Computed values

| crystal | space group | theory | superconducting critical temperature Tc (isotropic Migdal–Eliashberg, r2SCAN) [K] |
|---|---|---|---|
| Nb3As2Te2 | P-3m1 | isotropic Eliashberg theory in r²SCAN | 4.7 |